* the gas-phase reaction YCl2(hmds) → YCl2 + hmds, hmds: bis(trimethylsilyl)amido: r2SCAN-D4//PBE0-D3(BJ) (remark: not checked against measurements) bond strength as the dissociation enthalpy at T = 298 K 480.8 kJ mol⁻¹
* gas-phase reaction Fe(C2H4)(CO)4 → Fe(C2H4)(CO)3 + CO: r2SCAN-D4//PBE0-D3(BJ) (remark: this method missed its lab check; a ground state's spin is unsure) bond strength as the dissociation enthalpy at T = 298 K 171.9 kJ mol⁻¹
* gas-phase reaction GaEt2 → GaEt + Et: ωB97M(2)//PBE0-D3(BJ) (remark: not checked against measurements) bond strength as the dissociation enthalpy at T = 298 K 127.4 kJ mol⁻¹
* the gas-phase reaction PMe2(tBu) → PMe2 + tBu: ωB97M-V//PBE0-D3(BJ) bond strength as the dissociation enthalpy at T = 298 K 279.2 kJ mol⁻¹, Gibbs free energy of reaction at 298 K and 1 bar 218 kJ mol⁻¹, Gibbs free energy of reaction at 500 K and 1 bar 177 kJ mol⁻¹, Gibbs free energy of reaction at 700 K and 1 bar 137 kJ mol⁻¹
* gas-phase reaction Mo(Me-amd)3 → Mo(Me-amd)2 + Me-amd, Me-amd: N,N'-dimethylacetamidinato: ωB97M-V//PBE0-D3(BJ) (remark: not checked against measurements) bond strength as the dissociation enthalpy at T = 298 K 343.9 kJ mol⁻¹, Gibbs free energy of reaction at 298 K and 1 bar 291 kJ mol⁻¹, Gibbs free energy of reaction at 500 K and 1 bar 250 kJ mol⁻¹, Gibbs free energy of reaction at 700 K and 1 bar 210 kJ mol⁻¹
* gas-phase reaction Hf(OMe)4(SMe2) → Hf(OMe)4 + Me2S: CCSD(T)//PBE0-D3(BJ) (remark: not checked against measurements) bond strength as the dissociation enthalpy at T = 298 K 39.8 kJ mol⁻¹
* the gas-phase reaction ZrCl3(OCH2CF3) → ZrCl3 + OCH2CF3: r2SCAN-D4//PBE0-D3(BJ) (remark: not checked against measurements) bond strength as the dissociation enthalpy at T = 298 K 466.8 kJ mol⁻¹
* gas-phase reaction RhCp(CO)(PEt3) → RhCp(CO) + PEt3: PBE0-D3(BJ) (remark: not checked against measurements; a ground state's spin is unsure) bond strength as the dissociation enthalpy at T = 298 K 267.2 kJ mol⁻¹, reaction entropy at 298 K and 1 bar 195 J/(mol K)
* gas-phase reaction Mo(CO)5(PMe3) → Mo(CO)5 + PMe3: ωB97M-V//PBE0-D3(BJ) (remark: this method missed its lab check) bond strength as the dissociation enthalpy at T = 298 K 188.3 kJ mol⁻¹, Gibbs free energy of reaction at 298 K and 1 bar 143 kJ mol⁻¹, Gibbs free energy of reaction at 500 K and 1 bar 109 kJ mol⁻¹, Gibbs free energy of reaction at 700 K and 1 bar 76 kJ mol⁻¹
* the gas-phase reaction TaFCl4 → TaFCl3 + Cl: CCSD(T)//PBE0-D3(BJ) bond strength as the dissociation enthalpy at T = 298 K 368.9 kJ mol⁻¹
* gas-phase reaction InH2(NEtMe) → InH(NEtMe) + H: r2SCAN-D4//PBE0-D3(BJ) (remark: not checked against measurements) bond strength as the dissociation enthalpy at T = 298 K 287.4 kJ mol⁻¹
* gas-phase reaction Ti(NMe2)4(OMe2) → Ti(NMe2)4 + Me2O: ωB97M-V//PBE0-D3(BJ) (remark: not checked against measurements; a ligand is only loosely held) bond strength as the dissociation enthalpy at T = 298 K 14.4 kJ mol⁻¹, Gibbs free energy of reaction at 298 K and 1 bar -28 kJ mol⁻¹, Gibbs free energy of reaction at 500 K and 1 bar -60 kJ mol⁻¹, Gibbs free energy of reaction at 700 K and 1 bar -92 kJ mol⁻¹
* the gas-phase reaction ReBr4 → ReBr3 + Br: CCSD(T)//PBE0-D3(BJ) (remark: a ground state's spin is unsure) bond strength as the dissociation enthalpy at T = 298 K 249.7 kJ mol⁻¹
* gas-phase reaction ZrCl2(NH2)2 → ZrCl(NH2)2 + Cl: CCSD(T)//PBE0-D3(BJ) (remark: not checked against measurements) bond strength as the dissociation enthalpy at T = 298 K 488.6 kJ mol⁻¹
* gas-phase reaction Ti(MeCp)Et3 → Ti(MeCp)Et2 + Et: CCSD(T)//PBE0-D3(BJ) bond strength as the dissociation enthalpy at T = 298 K 225.0 kJ mol⁻¹
* gas-phase reaction TaF5(CO) → TaF5 + CO: r2SCAN-D4//PBE0-D3(BJ) (remark: not checked against measurements) bond strength as the dissociation enthalpy at T = 298 K 37.6 kJ mol⁻¹
* the gas-phase reaction LaCp3(NH2Me) → LaCp3 + MeNH2: ωB97M(2)//PBE0-D3(BJ) (remark: not checked against measurements) bond strength as the dissociation enthalpy at T = 298 K 86.7 kJ mol⁻¹
* gas-phase reaction TaF(OH)4 → TaF(OH)3 + OH: PBE0-D3(BJ) (remark: not checked against measurements) bond strength as the dissociation enthalpy at T = 298 K 468.2 kJ mol⁻¹, reaction entropy at 298 K and 1 bar 184 J/(mol K)
* the gas-phase reaction TiCl3(NEtMe) → TiCl3 + NEtMe: PBE0-D3(BJ) (remark: not checked against measurements) bond strength as the dissociation enthalpy at T = 298 K 290.3 kJ mol⁻¹, reaction entropy at 298 K and 1 bar 184 J/(mol K)
* the gas-phase reaction SnCl2(C2H4) → SnCl2 + C2H4: ωB97M(2)//PBE0-D3(BJ) (remark: not checked against measurements; a ligand is only loosely held) bond strength as the dissociation enthalpy at T = 298 K 30.0 kJ mol⁻¹
* gas-phase reaction Al(NH2)(NMe2)2 → Al(NH2)(NMe2) + NMe2: r2SCAN-D4//PBE0-D3(BJ) (remark: not checked against measurements) bond strength as the dissociation enthalpy at T = 298 K 351.4 kJ mol⁻¹
* gas-phase reaction Si(OMe)3(SMe) → Si(OMe)3 + SMe: CCSD(T)//PBE0-D3(BJ) (remark: not checked against measurements) bond strength as the dissociation enthalpy at T = 298 K 389.2 kJ mol⁻¹
* gas-phase reaction Ga(OtBu)3 → Ga(OtBu)2 + OtBu: CCSD(T)//PBE0-D3(BJ) (remark: not checked against measurements) bond strength as the dissociation enthalpy at T = 298 K 399.6 kJ mol⁻¹
* gas-phase reaction Rh(MeCp)(cod) → Rh(cod) + MeCp, cod: 1,5-cyclooctadiene: ωB97M(2)//PBE0-D3(BJ) (remark: not checked against measurements; far from the other functionals) bond strength as the dissociation enthalpy at T = 298 K 431.7 kJ mol⁻¹